We ran DFT (r2SCAN) on V4Mo (R-3m, rhombohedral) and found that its density of states at the Fermi energy is 1.25 per eV per atom.
When AuSbAs2 (C2/m, monoclinic) is calculated with DFT (r2SCAN), the density of states at the Fermi energy is 0.28 per eV per atom.
We ran DFT (r2SCAN) on Y4ZnGa3 (Imm2, orthorhombic) and found that its density of states at the Fermi energy is 0.58 per eV per atom.
When Cu14GaSi (Amm2, orthorhombic) is calculated with DFT (r2SCAN), the density of states at the Fermi energy is 0.32 per eV per atom.
When Ca6ScS8 (Fm-3m, cubic) is calculated with DFT (r2SCAN), the density of states at the Fermi energy is 0.52 per eV per atom.
When HfCuGaGe (P4/nmm, tetragonal) is calculated with DFT (r2SCAN), the density of states at the Fermi energy is 0.42 per eV per atom.
We ran DFT (r2SCAN) on CuPd2S4 (Fd-3m) and found that its density of states at the Fermi energy is 0.60 per eV per atom.
We ran r2SCAN+rVV10 on Sn4SbSeS2 (P2/m) and found that its density of states at the Fermi energy is 0.34 per eV per atom.
We ran DFT (r2SCAN) on Nb5Se2S2 (C2/m, monoclinic) and found that its density of states at the Fermi energy is 0.52 per eV per atom.
When Ba5Au3 (C2/m, monoclinic) is calculated with DFT (r2SCAN), the density of states at the Fermi energy is 0.90 per eV per atom.
We ran DFT (r2SCAN) on Ta5MnFe4 (P4/mmm) and found that its density of states at the Fermi energy is 0.57 per eV per atom.
When Ti8Ir2Ga (C2/m, monoclinic) is calculated with DFT (r2SCAN), the density of states at the Fermi energy is 0.65 per eV per atom.
We ran DFT (r2SCAN) on Ta5VW2 (I4/mmm, tetragonal) and found that its density of states at the Fermi energy is 0.97 per eV per atom.
We ran DFT (r2SCAN) on La2Pd6SiB (R-3m) and found that its density of states at the Fermi energy is 0.69 per eV per atom.
When LiPu4Tl5 (P4/mmm) is calculated with DFT (r2SCAN), the density of states at the Fermi energy is 1.09 per eV per atom.
When Sr3YFe2O9 (P-3m1, trigonal) is calculated with r2SCAN+U, the density of states at the Fermi energy is 0.14 per eV per atom.